r2SCAN+rVV10 gives the etch step (*O)Si(CH3)3 + HF(g) + H2O(g) → *OH + H2O(g) + SiF(CH3)3(g) (HF breaking the last Si-O back bond, with H2O as the proton's relay) on α-cristobalite SiO2(101) surface with 4.9 single silanols/nm² (supercell cross-section 1.63 nm²) a zero-point vibrational energy (ZPVE) correction to the barrier height from the adsorbed state of -0.07 eV, a ZPE correction to ETS (referenced to the separated reactants) of 0.15 eV, a zero-point contribution to the pre-reaction co-adsorption energy of the two molecules of 0.22 eV and a ZPE(separated products) − ZPE(separated reactants) of 0.05 eV.
r2SCAN+rVV10 gives a surface Cu atom (bonded to O; 3.0 Å below the adsorbate-free surface's top heavy atom; one of 3 alike) beside reacted GaEt3 (split into C4H10Ga (on O) and C2H5CuO (with CuO from the slab, with no bond to the surface)) on bare Cu2O (111) substrate (surface coverage 0.81 nm⁻²) (remark: another termination may be more stable; the surface is metastable, as it has a lower form; includes a rearrangement of the slab; other products may be lower) a Cu-O bond distance of 1.97 Å.
r2SCAN+rVV10 on rescaled r2SCAN geometries gives C trapped at a vacancy of Al in Mo3Al (space group Pm-3n) (remark: not checked against measurements) a log₁₀ cv for 50% C trapping at 100 °C (cv in vacancies per host atom) of -29.1, a log₁₀ cv for 50% C trapping at 400 °C (cv in vacancies per host atom) of -16.6 and a log₁₀ cv for 50% C trapping at 800 °C (cv in vacancies per host atom) of -10.9.
RPBE ΔSCF on r2SCAN+rVV10 geometries predicts that a Cl atom (in a molecule with no bond to the surface; bonded to Si; one of 3 alike) of intact adsorbed Si(nPr)Cl3 on bare Cu(111) (coverage 1.14 per nm²) (remark: its lab check passed, but had no case like this; at best metastable, as a reacted form is lower) has a binding energy of the Cl 2p3/2 photoemission line (zero at the Fermi level, calibrated using one measured line) of 200.22 eV.
ωB97X-D3(BJ) predicts that the gas-phase oxidative addition IrH(CO)3 + CH4 → IrH2(CH3)(CO)3 has an activation entropy ΔS‡ at 298 K and 1 bar for the singlet pathway from isolated reactants of -134.6 J/(mol K) and a vibrational zero-point component of Δ‡H on the singlet PES referenced to the separated reactants of 0.5 kJ/mol.
r2SCAN predicts that an O atom (bonded to 1 Ga and 3 Zn; 3.26 Å from the defect) at an O vacancy (charge 0; the missing O was bonded to 4 Zn; nearest metals Zn at 1.5 Å, Zn at 1.6 Å, Zn at 1.9 Å, Zn at 2.2 Å and Zn at 3.1 Å) in amorphous Ga-Zn oxide (Ga:Zn = 1:2) (remark: not checked against measurements; a learned potential made the glass; with the core hole its sign may differ) has an initial-state O 1s core-level shift (CLS) from the mean O binding energy in the defect-free film of 0.25 eV and a defect-induced initial-state shift in the O 1s binding energy of the same atom of 0.06 eV.
r2SCAN predicts that Fe on Ga's site at the Ga core of the 90° Shockley partial in GaSb (space group F-43m) (Burgers vector 1/6⟨112⟩, line along ⟨110⟩, glide plane (111), core structure: glide set, with the double-period reconstruction, one defect per 17.3 Å of line) (remark: this method missed its lab check in Si) has a binding energy to the dislocation in charge state 0 (positive = attractive) of 0.16 eV.
HSE06 gives a substitutional lead impurity at the hafnium site in m-HfO2 (charge -1, spin 1/2, about C1 symmetry, nucleus: O with 2 Hf at 2.02 to 2.04 Å and 1 Pb at 2.29 Å, 2.29 Å from the atom with the most spin) (remark: this charge is never the stable one) a Fermi contact hyperfine coupling a_iso of ¹⁷O of -23.5 MHz, a uniaxial hyperfine constant b of the oxygen-17 nucleus (A∥ = a + 2b) of -10.2 MHz, a ¹⁷O nuclear quadrupole coupling e²Qq/h of 1.28 MHz, an EFG asymmetry parameter η of 0.54, a local spin population from Voronoi analysis of 0.062 electrons and a s-projected spin magnetization within the atom's PAW sphere of 0.003 electrons.
r2SCAN predicts that a free-standing 2.97 nm thick (111) film of CoSi2 (space group Fm-3m, cubic) (29 atomic planes, both surfaces truncated at the Si plane 1.53 Å above the next Si plane, current in the [10-1] direction at 300 K, site-projected within atomic spheres) has a surface-state fraction GSS/G of the ballistic conductance (states over 75% localised within 5 Å of the surface) of 2 %.
LAK with a full core hole on r2SCAN geometries predicts that an O atom (neighbours Ga at 1.86 Å (which has 4 O), Zn at 1.91 Å (4 O), In at 2.10 Å (5 O)) in low-density a-InGaZnO4 model with ρ = 5.53 g·cm⁻³ (sample 8, generated by quenching, no defect introduced, smeared by 1 eV, energy axis anchored to the peak position measured for ZnO) (remark: such values missed their lab check; a learned potential made the glass) has an oxygen K-edge photoabsorption onset (defined by σ reaching 0.25 Mb) of 532.10 eV, an O K-edge absorption centroid position in the 528–548 eV window of 538.48 eV, an energy of the 1st of 2 peaks in the oxygen K-edge X-ray absorption spectrum of 534.3 eV and an O K-edge photoabsorption peak location (no. 2 of 2) of 536.9 eV.
r2SCAN with HSE06 band edges gives Nb on Dy's site in Dy2O3 (space group Ia-3) (on the 8a site with 6 O neighbours at a mean 2.28 Å) (remark: such peaks were too low in GaN) a peak emission energy Eem for hole capture at charge +1 (if radiative) of 2.61 eV.
RPBE//rev-vdW-DF2 predicts that the reaction Ti(C6H6)2(g) + 3/2 SiH3Cl(g) → TiSi(s) + 2 C6H6(g) + 1/2 SiHCl3(g) + 2 H2(g) (remark: this method missed its lab check, putting depositions too far uphill) has a ZPE-uncorrected reaction energy (electronic energies only) of -1.98 eV, a Gibbs reaction energy at 200 °C, all gases at 1 bar each of -3.07 eV, a Gibbs reaction energy at 300 °C, all gases at 1 bar each of -3.28 eV and a Gibbs reaction energy at 400 °C, all gases at 1 bar each of -3.50 eV.
r2SCAN gives an argon interstitial in wurtzite BeO (remark: the guest may have taken a host atom's site; may be far off, from a poor partition) a net atomic charge of Ar from Bader analysis, defect charge state +2 of -0.08 e.
RPBE//rev-vdW-DF2 predicts that SiH3SiH2SiH2 adsorbed on Si-terminated tetragonal MoSi2(112) precovered with 3.6 (Cp) per nm² (cell cross-section 1.65 nm^2) (remark: the same calculation in rev-vdW-DF2 missed its lab check on clean surfaces; the layer rearranges into a higher form than its reference, and a lower one may exist; the search may have missed a lower arrangement of the layer) has an energy of formation from SiH4(g) and H2(g) of 1.24 eV.
r2SCAN+rVV10 gives a C atom (bonded to H, 2 C and Ru, and to Rh of the surface) of intact adsorbed Ru(EtCp)2 on bare Rh(111) (coverage 1.01 per nm²) (remark: partly dissociated, with a bond stretched by over 18%) a d_min(C–C) of 1.48 Å, a longest C–C bond of 1.49 Å, a C(adsorbate)-Rh(surface) bond distance of 2.07 Å and a vertical position with respect to the top non-H surface atom prior to adsorption of 2.1 Å.
HSE06 ΔSCF on r2SCAN+rVV10 geometries gives an N atom (in H3N2; bonded to 2 H and N, and to Ga of the surface) of the adsorbed product of the step N2H4 → NHNH2* + H* (N2H4 dissociates at a bond to H) on bare GaAs (110) substrate (surface coverage 0.74 nm⁻²) (remark: its lab check passed, but had no case like this; the product may have lower forms) a BE(N 1s) relative to E_vac of the surface prior to adsorption (single-line experimental calibration) of 405.33 eV.